Computed values

When the reaction Ga (adatom) + In (top layer) → Ga (top layer) + In (adatom) (an adatom's exchange into the top layer) on clean (10-10) surface of InN (surface cell area 1.61 nm²) is calculated with r2SCAN+rVV10 (remark: not checked against measurements), the ΔE_rxn is -1.02 eV and the ΔE to the best-site product found is -1.19 eV.

When the dissociation of CH3CHF2 into CH3CHF and F in the gas phase (parent molecule: 1,1-difluoroethane) is calculated with PBE0-D3(BJ)//ωB97X-D3(BJ) (remark: not checked against measurements), the bond dissociation energy at 0 K is 5.02 eV.

When the thermal ALD cycle RuH2(PF3)4 / purge / HCOOH / purge for Ru on Ru(0001) (doses: 10 Pa for 2 s then 100 Pa for 10 s, with 5 s purges) is calculated with a mean-field microkinetic model on optB88-vdW//rev-vdW-DF2 (worse than guessing on published processes) (remark: this model missed its lab check; no growth of Ru; that may be false, as this functional puts deposition too far uphill; a gap in growth may be false, as a full layer can jam in the model), the net Ru loading per cycle at T = 200 °C is 0.00 atoms/nm².

We ran optB88-vdW//rev-vdW-DF2 on NO adlayer on Si-terminated CoSi2(111) (1.12 nm² surface supercell) (remark: not checked against measurements; at best metastable in rev-vdW-DF2; a forced packing, past saturation) and found that its integral adsorption energy per adsorbate at 12.6 nm⁻² (negative if bound) is -1.19 eV.

When interstitial H in amorphous In-Ga oxide (In:Ga = 1:1) is calculated with hybrid DFT (HSE06) (remark: a learned potential made the glass; probably too shallow; leaves out levels buried in the valence band), the standard deviation among sites of the filled Kohn-Sham level of hydrogen, charge state -1 is 0.23 eV.

We ran PBE0-D3(BJ)//ωB97X-D3(BJ) on the gas-phase ion-pair formation e⁻ + AlH2(OiPr) → AlH2⁻ + OiPr⁺ (rearranged) + e⁻ (remark: not checked against measurements) and found that its 0 K thermochemical threshold energy is 9.38 eV.

When CO on the clean TiN(111) surface, Ti-terminated (molecular adsorption, coverage 1.08 nm⁻²) is calculated with r2SCAN+rVV10 (remark: the slab's magnetism is unchecked; the slab's magnetism is probably much exaggerated), the deformation energy of the surface is 0.25 eV, the adsorbate contribution to the deformation energy is 1.91 eV, the interaction energy of the deformed adsorbate and surface is -5.51 eV, the nonlocal dispersion component of E_ads is -0.18 eV, the zero-point vibrational energy difference upon adsorption is 0.06 eV and the harmonic wavenumber of the highest-frequency adsorbate mode is 1098 cm⁻¹.

When polar o-ZrO2 co-doped with cation-site Sc (3.12%) and anion-site F (1.56%) (σ = 0, single SQS configuration, Zr31ScO63F) is calculated with r2SCAN+rVV10 (remark: not checked against measurements), the Hill bulk modulus, B_H is 210 GPa and the G_H is 109 GPa.